First-principles data

When rock-salt HfN in Fm-3m ((110) top surface, current along [1-10], single crystal with fully diffuse surfaces) is calculated with r2SCAN + a Boltzmann size-effect model (remark: not checked against measurements; its bulk resistivity comes from a calculation that missed its lab check), the square-wire resistivity at 295 K (5 nm wide) is 28.2 μΩ cm, the square-wire resistivity at 295 K (10 nm wide) is 21.4 μΩ cm and the square-wire resistivity at 295 K (20 nm wide) is 18.2 μΩ cm.

We ran r2SCAN + a Boltzmann size-effect model on the ruthenium antimonide RuSb in Pnma, No. 62 ((100)-oriented single crystal, current direction [010], completely diffuse boundary scattering at the surfaces) (remark: not checked against measurements; its bulk resistivity comes from a calculation that missed its lab check) and found that its square-wire resistivity at 295 K (5 nm wide) is 47.1 μΩ cm, its square-wire resistivity at 295 K (10 nm wide) is 41.1 μΩ cm and its square-wire resistivity at 295 K (20 nm wide) is 38.3 μΩ cm.

When V3B4 in Immm ((011) top surface, current in that plane and perpendicular to [100], single crystal with fully diffuse surfaces) is calculated with r2SCAN + a Boltzmann size-effect model (remark: not checked against measurements; its bulk resistivity comes from a calculation that missed its lab check), the square-wire resistivity at 295 K (5 nm wide) is 29.9 μΩ cm, the square-wire resistivity at 295 K (10 nm wide) is 20.0 μΩ cm and the square-wire resistivity at 295 K (20 nm wide) is 15.1 μΩ cm.

We ran PBEsol + a Boltzmann size-effect model on Cd3In in Pm-3m ((110) top surface, current along [001], single crystal with fully diffuse surfaces) (remark: not checked against measurements; its bulk resistivity comes from a calculation that missed its lab check; the lattice has imaginary phonons at 295 K in one or more functionals) and found that its square-wire resistivity at 295 K (5 nm wide) is 25.3 μΩ cm, its square-wire resistivity at 295 K (10 nm wide) is 16.3 μΩ cm and its square-wire resistivity at 295 K (20 nm wide) is 11.9 μΩ cm.

We ran PBEsol + a Boltzmann size-effect model on Mg2Rh intermetallic in I4/mmm, No. 139 (Fuchs–Sondheimer p = 0, no grain-boundary scattering, averaged over orientations) (remark: not checked against measurements; its bulk resistivity comes from a calculation that missed its lab check) and found that its square-wire resistivity at 295 K (5 nm wide) is 31.7 μΩ cm, its square-wire resistivity at 295 K (10 nm wide) is 19.1 μΩ cm, its square-wire resistivity at 295 K (20 nm wide) is 12.6 μΩ cm and its square-wire resistivity at 295 K (50 nm wide) is 8.68 μΩ cm.

When ThCr2Si2-type YIr2Si2 (J ⟂ [1-10] within the (111) surface plane, single crystal, Fuchs-Sondheimer-type diffuse surfaces with p = 0) is calculated with r2SCAN + a Boltzmann size-effect model (remark: not checked against measurements; its bulk resistivity comes from a calculation that missed its lab check), the square-wire resistivity at 295 K (5 nm wide) is 31.9 μΩ cm, the square-wire resistivity at 295 K (10 nm wide) is 22.0 μΩ cm and the square-wire resistivity at 295 K (20 nm wide) is 17.0 μΩ cm.

When CsCl-type OsAl (Fuchs–Sondheimer p = 0, no grain-boundary scattering, averaged over orientations) is calculated with r2SCAN + SOC + a Boltzmann size-effect model (remark: not checked against measurements; its bulk resistivity comes from a calculation that missed its lab check), the square-wire resistivity at 295 K (5 nm wide) is 19.8 μΩ cm, the square-wire resistivity at 295 K (10 nm wide) is 13.6 μΩ cm, the square-wire resistivity at 295 K (20 nm wide) is 10.5 μΩ cm and the square-wire resistivity at 295 K (50 nm wide) is 8.79 μΩ cm.

We ran r2SCAN + a Boltzmann size-effect model on B2 RuGa in Pm-3m ((001) top surface, current along [100], single crystal with fully diffuse surfaces) (remark: not checked against measurements; its bulk resistivity comes from a calculation that missed its lab check) and found that its square-wire resistivity at 295 K (5 nm wide) is 19.6 μΩ cm, its square-wire resistivity at 295 K (10 nm wide) is 14.8 μΩ cm and its square-wire resistivity at 295 K (20 nm wide) is 12.4 μΩ cm.

When the calcium palladium germanide Ca2Pd3Ge in R-3m, No. 166 (Fuchs–Sondheimer p = 0, no grain-boundary scattering, averaged over orientations) is calculated with PBEsol + a Boltzmann size-effect model (remark: not checked against measurements; its bulk resistivity comes from a calculation that missed its lab check), the square-wire resistivity at 295 K (5 nm wide) is 58.3 μΩ cm, the square-wire resistivity at 295 K (10 nm wide) is 36.3 μΩ cm, the square-wire resistivity at 295 K (20 nm wide) is 25.0 μΩ cm and the square-wire resistivity at 295 K (50 nm wide) is 18.3 μΩ cm.

We ran PBEsol + a Boltzmann size-effect model on alpha-Ti (J ⟂ [11-20] within the (0001) surface plane, single crystal, Fuchs-Sondheimer-type diffuse surfaces with p = 0) (remark: not checked against measurements; the lattice has imaginary phonons at 295 K in one or more functionals) and found that its square-wire resistivity at 295 K (5 nm wide) is 74.0 μΩ cm, its square-wire resistivity at 295 K (10 nm wide) is 60.8 μΩ cm and its square-wire resistivity at 295 K (20 nm wide) is 54.6 μΩ cm.

We ran PBEsol + a Boltzmann size-effect model on SrPt3Al2 intermetallic in P6/mmm, No. 191 (J ⟂ [11-20] within the (0001) surface plane, single crystal, Fuchs-Sondheimer-type diffuse surfaces with p = 0) (remark: not checked against measurements; its bulk resistivity comes from a calculation that missed its lab check; the lattice has imaginary phonons at 295 K in one or more functionals) and found that its square-wire resistivity at 295 K (5 nm wide) is 109 μΩ cm, its square-wire resistivity at 295 K (10 nm wide) is 66.5 μΩ cm and its square-wire resistivity at 295 K (20 nm wide) is 45.4 μΩ cm.

When B19 MoIr (J ⟂ [010] within the (100) surface plane, single crystal, Fuchs-Sondheimer-type diffuse surfaces with p = 0) is calculated with r2SCAN + a Boltzmann size-effect model (remark: not checked against measurements; its bulk resistivity comes from a calculation that missed its lab check; the phonons aren't converged), the square-wire resistivity at 295 K (5 nm wide) is 28.8 μΩ cm, the square-wire resistivity at 295 K (10 nm wide) is 19.6 μΩ cm and the square-wire resistivity at 295 K (20 nm wide) is 15.2 μΩ cm.

When Heusler Cu2ZrAl in Fm-3m ((111) top surface, current in that plane and perpendicular to [10-1], single crystal with fully diffuse surfaces) is calculated with r2SCAN + a Boltzmann size-effect model (remark: not checked against measurements; its bulk resistivity comes from a calculation that missed its lab check), the square-wire resistivity at 295 K (5 nm wide) is 41.6 μΩ cm, the square-wire resistivity at 295 K (10 nm wide) is 28.7 μΩ cm and the square-wire resistivity at 295 K (20 nm wide) is 22.4 μΩ cm.

We ran r2SCAN + a Boltzmann size-effect model on LiPt intermetallic in P-6m2, No. 187 ((0001)-oriented single crystal, current direction [11-20], completely diffuse boundary scattering at the surfaces) (remark: not checked against measurements; its bulk resistivity comes from a calculation that missed its lab check) and found that its square-wire resistivity at 295 K (5 nm wide) is 9.28 μΩ cm, its square-wire resistivity at 295 K (10 nm wide) is 6.71 μΩ cm and its square-wire resistivity at 295 K (20 nm wide) is 5.22 μΩ cm.

We ran r2SCAN + SOC + a Boltzmann size-effect model on the palladium silver phosphide Pd5AgP in P4/mmm, No. 123 (Fuchs–Sondheimer p = 0, no grain-boundary scattering, averaged over orientations) (remark: not checked against measurements; its bulk resistivity comes from a calculation that missed its lab check) and found that its square-wire resistivity at 295 K (5 nm wide) is 36.6 μΩ cm, its square-wire resistivity at 295 K (10 nm wide) is 23.2 μΩ cm, its square-wire resistivity at 295 K (20 nm wide) is 16.4 μΩ cm and its square-wire resistivity at 295 K (50 nm wide) is 12.4 μΩ cm.

When CrB-type VB ((101)-oriented single crystal, current direction [10-1], completely diffuse boundary scattering at the surfaces) is calculated with r2SCAN + a Boltzmann size-effect model (remark: not checked against measurements; its bulk resistivity comes from a calculation that missed its lab check), the square-wire resistivity at 295 K (5 nm wide) is 40.4 μΩ cm, the square-wire resistivity at 295 K (10 nm wide) is 25.8 μΩ cm and the square-wire resistivity at 295 K (20 nm wide) is 18.3 μΩ cm.

We ran r2SCAN + a Boltzmann size-effect model on theta-TaN in P-6m2 ((0001) top surface, current along [11-20], single crystal with fully diffuse surfaces) (remark: not checked against measurements; its bulk resistivity comes from a calculation that missed its lab check) and found that its square-wire resistivity at 295 K (5 nm wide) is 377 μΩ cm, its square-wire resistivity at 295 K (10 nm wide) is 211 μΩ cm and its square-wire resistivity at 295 K (20 nm wide) is 124 μΩ cm.

When filled Re3B-type V3PN ((011)-oriented single crystal, current direction [100], completely diffuse boundary scattering at the surfaces) is calculated with r2SCAN + a Boltzmann size-effect model (remark: not checked against measurements; its bulk resistivity comes from a calculation that missed its lab check; the mean free path is too short for Boltzmann transport to be reliable), the square-wire resistivity at 295 K (5 nm wide) is 76.5 μΩ cm, the square-wire resistivity at 295 K (10 nm wide) is 66.7 μΩ cm and the square-wire resistivity at 295 K (20 nm wide) is 62.0 μΩ cm.

We ran r2SCAN + a Boltzmann size-effect model on CrB-type NbB ((011)-oriented single crystal, current direction [100], completely diffuse boundary scattering at the surfaces) (remark: not checked against measurements; its bulk resistivity comes from a calculation that missed its lab check) and found that its square-wire resistivity at 295 K (5 nm wide) is 61.0 μΩ cm, its square-wire resistivity at 295 K (10 nm wide) is 36.6 μΩ cm and its square-wire resistivity at 295 K (20 nm wide) is 24.2 μΩ cm.

We ran r2SCAN + a Boltzmann size-effect model on YNi4Si in Cmmm ((011) top surface, current along [100], single crystal with fully diffuse surfaces, with the a axis shorter than b) (remark: not checked against measurements; its bulk resistivity comes from a calculation that missed its lab check) and found that its square-wire resistivity at 295 K (5 nm wide) is 55.8 μΩ cm, its square-wire resistivity at 295 K (10 nm wide) is 37.2 μΩ cm and its square-wire resistivity at 295 K (20 nm wide) is 27.8 μΩ cm.

When B2 RuAl (J ⟂ [001] within the (110) surface plane, single crystal, Fuchs-Sondheimer-type diffuse surfaces with p = 0) is calculated with r2SCAN + a Boltzmann size-effect model (remark: not checked against measurements; its bulk resistivity comes from a calculation that missed its lab check), the square-wire resistivity at 295 K (5 nm wide) is 18.3 μΩ cm, the square-wire resistivity at 295 K (10 nm wide) is 12.4 μΩ cm and the square-wire resistivity at 295 K (20 nm wide) is 9.41 μΩ cm.

We ran r2SCAN + a Boltzmann size-effect model on the calcium copper germanide CaCu2Ge2 in I4/mmm, No. 139 ((100)-oriented single crystal, current direction [010], completely diffuse boundary scattering at the surfaces) (remark: not checked against measurements; its bulk resistivity comes from a calculation that missed its lab check) and found that its square-wire resistivity at 295 K (5 nm wide) is 43.1 μΩ cm, its square-wire resistivity at 295 K (10 nm wide) is 27.0 μΩ cm and its square-wire resistivity at 295 K (20 nm wide) is 19.0 μΩ cm.

We ran r2SCAN + a Boltzmann size-effect model on Li2IrIn intermetallic in F-43m, No. 216 ((001)-oriented single crystal, current direction [110], completely diffuse boundary scattering at the surfaces) (remark: not checked against measurements; its bulk resistivity comes from a calculation that missed its lab check) and found that its square-wire resistivity at 295 K (5 nm wide) is 28.3 μΩ cm, its square-wire resistivity at 295 K (10 nm wide) is 18.2 μΩ cm and its square-wire resistivity at 295 K (20 nm wide) is 12.8 μΩ cm.

When In in I4/mmm, No. 139 (J ⟂ [010] within the (100) surface plane, single crystal, Fuchs-Sondheimer-type diffuse surfaces with p = 0) is calculated with r2SCAN + a Boltzmann size-effect model (remark: not checked against measurements), the square-wire resistivity at 295 K (5 nm wide) is 22.6 μΩ cm, the square-wire resistivity at 295 K (10 nm wide) is 16.5 μΩ cm and the square-wire resistivity at 295 K (20 nm wide) is 13.2 μΩ cm.